Formula & System & Method & Wiberg bond index (WBI) for Ru–N(amine) & Ru-O(carboxyl) bond order (Wiberg) & Wiberg bond index (WBI) between Ru and the hydroxo ligand & Smallest Ru–O(water) Wiberg bond index (WBI) & WBI_max(Ru–OH₂) \\
\hline
[Ru(C2H4NO2)(OH)(H2O)3] in aqueous solution & octahedral, singlet, ligand bound by 1 amine N and 1 carboxyl O; ligand, in any protonation state: glycinate & ωB97M-V/SMD//B3LYP-D4 with no outer waters & 0.43 & 0.35 & 0.45 & 0.22 & 0.25 \\